Calculated properties

Formula & Symmetry & Theory & Relative energy vs. R3 ordering [meV/atom] \\
\hline
Al$_3$GaO$_6$ & R32 & PET-MAD-S 1.6 (machine-learned potential) & 0.541 \\